Compound, Case, Functional, Remark, "Energy difference from the wurtzite phase, E − E_wurtzite [meV per formula unit]"
"Ga₀.₇₅Sc₀.₂₅N:Lu (16.7 cat%), layered hexagonal structure with the layers fixed flat", "fully relaxed, single Ga₂₈Sc₁₂Lu₈N₄₈ SQS", r2SCAN meta-GGA, not checked against measurements, 165.0
rock-salt AlN doped with 83.3 at.% Ga (cation basis), "fully relaxed, single Ga₄₀Al₈N₄₈ SQS", r²SCAN+rVV10, this method missed its lab check, 816.7
zinc blende Al0.83Sc0.17N with La on 12.5% of the cation sites, "stress-free, one quasi-random Al34Sc8La6N48 cell", DFT (PBEsol), not checked against measurements, 69.3
"Al₀.₆₇Sc₀.₃₃N:Ga (16.7 cat%), layered hexagonal structure with the layers fixed flat", "fully relaxed, single Al₂₄Sc₁₆Ga₈N₄₈ SQS", DFT (PBEsol), not checked against measurements, 87.7
rock-salt ZnO doped with 4.17 at.% Be (cation basis), "fully relaxed, single Zn₄₆Be₂O₄₈ SQS", r2SCAN meta-GGA, the same calculation in r2SCAN+rVV10 missed its lab check, 241.2
"sphalerite-type GaN with Ca and Ti occupying 12.5% and 12.5% of the cation sublattice, respectively", "fully relaxed, single Ga₃₆Ca₆Ti₆N₄₈ SQS", HSE06 on r²SCAN+rVV10 geometries, not checked against measurements; sensitive to the k-mesh or electronic state, 23.3
zinc blende AlN doped with 12.5% B on the cation sites, "fully relaxed, single Al₄₂B₆N₄₈ SQS", r²SCAN+rVV10, not checked against measurements, 39.4
"Ca-V co-doped h-BN-like AlN (8.33% Ca, 4.17% V of cation sites), constrained to be planar", "fully relaxed, single Al₄₂Ca₄V₂N₄₈ SQS", r2SCAN meta-GGA, not checked against measurements, 197.6
zinc blende Ga0.75Sc0.25N with B on 4.17% of the cation sites, "stress-free, one quasi-random Ga34Sc12B2N48 cell", r2SCAN meta-GGA, not checked against measurements, 43.6
rocksalt-structured Al₀.₆₇Sc₀.₃₃N with substitutional Hf (6.25% of cation sites) and charge-compensating cation vacancies (2.08% of cation sites), "fully relaxed, single Al₂₈Sc₁₆Hf₃N₄₈ SQS", DFT-LDA, the same calculation in r2SCAN+rVV10 missed its lab check, -35.5
rock salt AlN with B on 8.33% of the cation sites, "stress-free, one quasi-random Al44B4N48 cell", r2SCAN meta-GGA, the same calculation in r2SCAN+rVV10 missed its lab check, 421.5
rock-salt AlN doped with 25 at.% Sc (cation basis), "fully relaxed, single Al₃₆Sc₁₂N₄₈ SQS", DFT (PBEsol), the same calculation in r2SCAN+rVV10 missed its lab check, 74.5
zinc blende Al₀.₈₃Sc₀.₁₇N with O on 6.25% of the anion sites and compensating vacancies on 2.08% of the cation sites, "fully relaxed, single Al₃₉Sc₈N₄₅O₃ SQS", HSE06 on r²SCAN+rVV10 geometries, not checked against measurements, 77.4
"GaN:Lu (8.33 cat%), layered hexagonal structure with the layers fixed flat", "fully relaxed, single Ga₄₄Lu₄N₄₈ SQS", r²SCAN+rVV10, not checked against measurements, 415.9
layered hexagonal (flat-constrained) Al₀.₆₇Sc₀.₃₃N anion-doped with O on 12.5% of anion sites and charge-compensated by vacancies on 4.17% of cation sites, "fully relaxed, single Al₃₀Sc₁₆N₄₂O₆ SQS", DFT (PBEsol), not checked against measurements, 50.8
"GaN:Y (41.7 cat%), layered hexagonal structure with the layers fixed flat", "fully relaxed, single Ga₂₈Y₂₀N₄₈ SQS", r²SCAN+rVV10, not checked against measurements, 178.6
rock-salt Ga₀.₇₅Sc₀.₂₅N doped with 12.5 at.% Y (cation basis), "fully relaxed, single Ga₃₀Sc₁₂Y₆N₄₈ SQS", r2SCAN meta-GGA, the same calculation in r2SCAN+rVV10 missed its lab check, 398.1
"column-ordered Sc-substituted AlN (25% of cations, whole columns along c) in the layered hexagonal structure with the buckling fixed at zero", "variable-cell relaxation to zero stress, Al₃₆Sc₁₂N₄₈ supercell", DFT (PBEsol), not checked against measurements, 97.8
"sphalerite-type ZnO with Li and In occupying 4.17% and 4.17% of the cation sublattice, respectively", "fully relaxed, single Zn₄₄Li₂In₂O₄₈ SQS", r2SCAN meta-GGA, not checked against measurements, 28.1
rock-salt GaN doped with 25 at.% Sc (cation basis), "fully relaxed, single Ga₃₆Sc₁₂N₄₈ SQS", DFT-LDA, the same calculation in r2SCAN+rVV10 missed its lab check, 429.3
"AlN:Gd (8.33 cat%), layered hexagonal structure with the layers fixed flat", "fully relaxed, single Al₄₄Gd₄N₄₈ SQS", DFT-LDA, not checked against measurements, 191.5
zinc blende GaN with Ca on 8.33% of the cation sites and Ta on 4.17% of the cation sites, "stress-free, one quasi-random Ga42Ca4Ta2N48 cell", r²SCAN+rVV10, not checked against measurements, 66.3
layered hexagonal (held flat) Al0.67Sc0.33N with Mg on 4.17% of the cation sites and O on 4.17% of the anion sites, "stress-free, one quasi-random Al30Sc16Mg2N46O2 cell", DFT (PBEsol), not checked against measurements, 32.4
"sphalerite-type AlN with Mg and Hf occupying 16.7% and 16.7% of the cation sublattice, respectively", "fully relaxed, single Al₃₂Mg₈Hf₈N₄₈ SQS", HSE06 on r²SCAN+rVV10 geometries, not checked against measurements, 63.6
"ZnO:Mg (50 cat%), layered hexagonal structure with the layers fixed flat", "fully relaxed, single Zn₂₄Mg₂₄O₄₈ SQS", DFT-LDA, not checked against measurements, 9.2
"AlN:Cr (41.7 cat%), layered hexagonal structure with the layers fixed flat", "fully relaxed, single Al₂₈Cr₂₀N₄₈ SQS", r²SCAN+rVV10, "not checked against measurements; an electronic state is unsure; a structure has almost no gap, so the k-mesh may be too coarse; sensitive to the k-mesh or electronic state", -4.2
"sphalerite-type AlN with Be and Hf occupying 4.17% and 4.17% of the cation sublattice, respectively", "fully relaxed, single Al₄₄Be₂Hf₂N₄₈ SQS", r2SCAN meta-GGA, not checked against measurements, 62.2
"planar layered-hexagonal AlN, constrained flat", variable-cell relaxation to zero stress, r2SCAN meta-GGA, not checked against measurements, 227.4
"Ca-Ge co-doped h-BN-like AlN (12.5% Ca, 12.5% Ge of cation sites), constrained to be planar", "fully relaxed, single Al₃₆Ca₆Ge₆N₄₈ SQS", HSE06 on r²SCAN+rVV10 geometries, not checked against measurements, 271.7
"GaN:Sc (20.8 cat%), layered hexagonal structure with the layers fixed flat", "fully relaxed, single Ga₃₈Sc₁₀N₄₈ SQS", HSE06 on r²SCAN+rVV10 geometries, not checked against measurements, 310.9
"Zn-doped AlN in the planar-constrained layered hexagonal phase (6.25% cation substitution, compensating vacancies at 2.08% of N sites)", "fully relaxed, single Al₄₅Zn₃N₄₇ SQS", DFT-LDA, not checked against measurements, 155.4
"AlN:Gd (25 cat%), layered hexagonal structure with the layers fixed flat", "fully relaxed, single Al₃₆Gd₁₂N₄₈ SQS", HSE06 on r²SCAN+rVV10 geometries, not checked against measurements, 272.7